Calculated properties

[r2SCAN+SOC] (010) HfTi₂N₂ surface in Immm, orthorhombic, 6.1 Å thick layer: mean density of states in a window of roughly ±0.2 eV centred on EF = 0.461 states/eV per atom
[PBEsol] Mo₂Ga₂C in P6₃/mmc, hexagonal, point defect Ti_{Mo}, on 1 of 16 sublattice sites: mean density of states in a window of roughly ±0.4 eV centred on EF = 0.438 states/eV per atom
[r2SCAN] Sn₃Ge₂Si in Pmm2, orthorhombic, point defect Al_{Si} (site 1 of 2), on 1 of 4 sublattice sites: mean density of states in a window of roughly ±0.4 eV centred on EF = 0.172 states/eV per atom
[SevenNet-0 (machine-learned potential)] La2Pd3AuP4 in P-4m2, neutral P-on-Au antisite, 40-atom cell, from the pure elements: formation energy E_f = 0.13 eV
[r2SCAN] TlCuMnSe2 in I-4m2 (remark: not the ground state): theoretical largest Eg near the Fermi energy = 0.599 eV, theoretical gap between the highest occupied and lowest unoccupied levels = 0.599 eV
[r2SCAN+SOC] IrCuAl₂ in Cmme, orthorhombic, point defect Ga_{Al} (14-fold site), on 1 of 24 sublattice sites: mean density of states in a window of roughly ±0.4 eV centred on EF = 0.090 states/eV per atom
[HSE06] MgNi in P63/mmc, (10-10) surface, 12.9 Å film (remark: doubtful: it includes the strain energy of another functional's geometry): surface energy per unit area = 1.37 J m⁻²
[r2SCAN] Ag₆BiAsO₈ in R3, rhombohedral: elastic Debye temperature θD = 145.6 K
[OFR2] Ni₃Au₂CuSn₆ in P3̄m1, trigonal, point defect V_{Au}⁰, 36-atom supercell, elemental reference states (remark: doubtful: it includes the strain energy of another functional's geometry): formation energy E_f = 1.23 eV
[HSE06] (110) Zr₂RuZn surface in P4/mmm, tetragonal, 11.5 Å thick layer (remark: doubtful: it includes the strain energy of another functional's geometry): surface energy per unit area = 1.85 J m⁻²
[r2SCAN] Rb₂SeCl₆ in Fm3̄m, cubic, point defect Cl_{Se}⁰, 36-site supercell: average displacement of first-nearest-neighbor atoms away from the defect site = 0.057 angstrom, max. displacement of host atoms = 0.395 angstrom
[LDA] Ba₂AlSiP in P2₁/m, monoclinic (remark: doubtful: the gap is so narrow that the bands may be crossed or inverted): theoretical Eg = 0.10 eV
[PBEsol] (001) AuSnSb surface in P2₁3, cubic, 13.3 Å thick layer: surface energy per unit area = 0.51 J m⁻²
[PBEsol] Ag₂Cu₇ in R3̄, rhombohedral, point defect Pd_{Cu} (next to 6 Ag and 6 Cu), on 1 of 28 sublattice sites: mean density of states in a window of roughly ±0.4 eV centred on EF = 0.302 states/eV per atom
[r2SCAN] RuH in Fm-3m, (001) surface, 11.9 Å film: mean density of states in a window of roughly ±0.2 eV centred on EF = 0.615 states/eV per atom
[HSE06] HfZrIr6 in P4/mmm, Ti substituting for Zr, 1 in 4: mean density of states in a window of roughly ±0.4 eV centred on EF = 0.514 states/eV per atom